DFT results

Within optB88-vdW//r2SCAN+rVV10, tricarbonyl(trimethylenemethane)ruthenium adsorbed on a full inhibitor layer of (dimethylamino)trimethylsilane (bound by SiMe3(NMe2) → SiC5H14N* + ½ H2; 2.0 per nm²) on Cu(100) (clean surface) (surface cell area 1.01 nm²) (remark: not checked against measurements) is found to have a molecular adsorption energy (negative if bound) of -0.74 eV. Tetrakis(dimethylamido)hafnium adsorbed on a full inhibitor layer of butanethiol (bound by BuSH → C4H9S* + H*; 0.8 per nm²) on pristine amorphous HfO2 (surface cell area 1.19 nm²) was studied in HSE06-D3(BJ)//r2SCAN+rVV10 (remark: not checked against measurements; one patch of a glass that a learned potential made), where its molecular adsorption energy (negative if bound) equals -3.34 eV. Within optB88-vdW//r2SCAN+rVV10, H2 adsorbed on a full inhibitor layer of iodoethane (bound by EtI → C2H5* + I*; 1.7 per nm²) on clean TiN(100) (surface cell area 1.78 nm²) (remark: r2SCAN+rVV10 missed its lab check on layers' densities and losses) is found to have a molecular adsorption energy (negative if bound) of -0.24 eV. Bis(ethylcyclopentadienyl)ruthenium adsorbed on a full inhibitor layer of (diethylamino)trimethylsilane (bound by SiMe3(NEt2) → SiC7H18N* + ½ H2; 1.9 per nm²), less one molecule per cell, on Ru(0001) (clean surface) (surface cell area 1.57 nm²) was studied in optB88-vdW//r2SCAN+rVV10 (remark: not checked against measurements; the inhibitors move aside, over an unknown barrier), where its molecular adsorption energy (negative if bound) equals -2.33 eV. MoO2Cl2 adsorbed on a full inhibitor layer of butanethiol (bound by BuSH → C4H9S* + ½ H2; 6.1 per nm²) on W(110) (clean surface) (surface cell area 1.48 nm²) was studied in r2SCAN+rVV10 (remark: not checked against measurements; it binds more strongly between the inhibitors; the adsorbed precursor is ionized, so this holds only at about one per cell), where its molecular adsorption energy (negative if bound) equals -0.74 eV. Within optB88-vdW//r2SCAN+rVV10, HfCl4 adsorbed on a full inhibitor layer of phenol (bound by phenol → C6H5O* + H*; 1.7 per nm²), less one molecule per cell, on amorphous Si3N4 with 4.3 NH2 and 4.3 NH per nm² (1.16 nm² cell) (remark: not checked against measurements; one patch of a glass that a learned potential made; the slab has a lower form) is found to have a molecular adsorption energy (negative if bound) of -2.00 eV. Within r2SCAN+rVV10, dicarbonyl(methylcyclopentadienyl)(nitrosyl)molybdenum adsorbed on a full inhibitor layer of bis(dimethylamino)dimethylsilane (bound by SiMe2(NMe2)2 + H* → SiC4H12N* + C2H7N; 2.1 per nm²), less one molecule per cell, on OH-terminated amorphous SiO2 (4.1 OH nm⁻²) (surface cell area 1.45 nm²) (remark: not checked against measurements; one patch of a glass that a learned potential made; the reference layer relaxed to a lower form; the slab has a lower form) is found to have a molecular adsorption energy (negative if bound) of -0.77 eV. Within optB88-vdW//r2SCAN+rVV10, tetrakis(dimethylamido)hafnium adsorbed on a full inhibitor layer of butanethiol (bound by BuSH → C4H9S* + H*; 4.4 per nm²), less one molecule per cell, on bare NiSi(010), in the setting Pnma, whose b is the shortest axis (1.13 nm² cell) (remark: not checked against measurements; crowded by its periodic images; the reference layer relaxed to a lower form; the slab has a lower form) is found to have a molecular adsorption energy (negative if bound) of -0.87 eV. H2 adsorbed on a full inhibitor layer of pivalic acid (bound by tBuCOOH → C5H9O* + O* + ½ H2; 2.6 per nm²) on bare Mo(110) (1.54 nm² cell) was studied in r2SCAN+rVV10 (remark: this method missed its lab check on layers' densities and losses), where its molecular adsorption energy (negative if bound) equals -0.05 eV. Within r2SCAN+rVV10, bis(acetylacetonato)dioxomolybdenum adsorbed on a full inhibitor layer of bis(dimethylamino)dimethylsilane (bound by SiMe2(NMe2)2 + H* → SiC4H12N* + C2H7N; 1.8 per nm²) on OH-terminated amorphous Al2O3 (7.2 OH nm⁻²) (surface cell area 1.11 nm²) (remark: not checked against measurements; crowded by its periodic images; one patch of a glass that a learned potential made; the slab has a lower form) is found to have a molecular adsorption energy (negative if bound) of -0.78 eV. Bis(ethylcyclopentadienyl)ruthenium adsorbed on a full inhibitor layer of trimethoxy(propyl)silane (bound by Si(nPr)(OMe)3 → SiC6H15O3* + ½ H2; 1.4 per nm²), less one molecule per cell, on Co(0001) (clean surface) (surface cell area 1.47 nm²) was studied in optB88-vdW//r2SCAN+rVV10 (remark: not checked against measurements), where its molecular adsorption energy (negative if bound) equals -1.15 eV. Within rev-vdW-DF2//r2SCAN+rVV10, ethanol adsorbed on bare cubic TaN(100), distorted (surface cell area 1.54 nm²) (remark: not checked against measurements; a structure isn't fully relaxed; its electronic state is in doubt; the ideal slab's distortion is peculiar to this cell) is found to have a molecular adsorption energy (negative if bound) of -1.09 eV. B2H6 adsorbed on H-passivated Ge(100)-2×1 with each dimer atom bonded to one H (surface cell area 1.28 nm²) was studied in rev-vdW-DF2//r2SCAN+rVV10 (remark: not checked against measurements), where its molecular adsorption energy (negative if bound) equals -0.20 eV. Within r2SCAN+rVV10, H2O adsorbed on a full inhibitor layer of ethanol (bound by EtOH + OH* → C2H5O* + H2O; 3.4 per nm²) on a-WO3 surface (4.1 OH nm⁻²) representing the native oxide of tungsten (surface cell area 1.46 nm²) (remark: this method missed its lab check on layers' densities and losses; one patch of a glass that a learned potential made) is found to have a molecular adsorption energy (negative if bound) of -0.62 eV. Within r2SCAN+rVV10, bis(ethylcyclopentadienyl)ruthenium adsorbed on rutile SnO2(110) terminated by 4.7 terminal and 4.7 bridging OH groups per nm² (surface cell area 1.29 nm²) (remark: not checked against measurements; an electron probably moves on adsorption; sensitive to the slab's thickness) is found to have a molecular adsorption energy (negative if bound) of -0.90 eV. MoCl5 adsorbed on a full inhibitor layer of butanal (bound by butanal → C4H7O* + ½ H2; 5.4 per nm²), less one molecule per cell, on Pt(111) (clean surface) (surface cell area 1.67 nm²) was studied in rev-vdW-DF2//r2SCAN+rVV10 (remark: not checked against measurements; it binds more strongly between the inhibitors; the adsorbed precursor is ionized, so this holds only at about one per cell; the reference layer relaxed to a lower form), where its molecular adsorption energy (negative if bound) equals -0.78 eV.